According to mBJ, barium calcium hafnium oxide (BaCaHf$_{2}$O$_{6}$) (Amm2) has a theoretical band gap of 5.14 eV.

According to BEEF-vdW, CoIn6 (P4/mmm) (+2% uniaxial strain along [100]) has a theoretical band gap of 0.00 eV.

According to HSE, BaCa$_{4}$Te$_{3}$Se$_{2}$ (Cm) (biaxial ε$_{∥}$ = -1.2%, (010) plane) has a theoretical band gap of 2.37 eV.

At the r2SCAN+rVV10 level, zirconium titanium palladium silicide (ZrTiPd$_{2}$Si$_{4}$) (Pm) (biaxial ε$_{∥}$ = -0.75%, (001) plane) shows a theoretical band gap of 0.00 eV.

At the rVV10 level, C6Br4S4 (P21/c) shows a theoretical band gap of 1.02 eV.

At the GGA-PBEsol level, Hf$_{3}$TaSiGe (Ama2) shows a theoretical band gap of 0.00 eV.

At the HSE level, TaRuCu$_{3}$Pt intermetallic (R3m) shows a theoretical band gap of 0.00 eV.

According to HISS+SOC, gold silicide (Au$_{4}$Si) (I4/m) has a theoretical band gap of 0.00 eV.